Computed values

When CoAg4Cu5 (P3m1) is calculated with EAM (force field), the frequency of the lowest Γ-point optical mode (negative values denote imaginary frequencies) is 23.76 cm⁻¹.